DFT results

compound & symmetry & case & method & result \\
\hline
Mg2Au3Zn3 & Amm2 & - & PET-MAD-S 1.6 (machine-learned potential) & lowest zone-center optical phonon frequency (negative if imaginary) 49.50 cm^-1 \\
Li2PbGeS4 & I-42m & on the lattice of Li2PbGeSe4 & GGA-PBEsol & lowest zone-center optical phonon frequency (negative if imaginary) -64.51 cm^-1; relative permittivity ε$_r$ (electronic contribution, averaged over directions) 7.332; direction-averaged n(0) 2.708; double refraction (n$_e$ − n$_o$) 0.159 \\
hexagonal MoPdGa & P$\bar{6}$m2 & - & GGA-PBEsol & bulk resistivity at room temperature 45.3 μΩ·cm \\
cubic ScNiAs & F$\bar{4}$3m & - & LDA & V/N 15.4 Å³/atom \\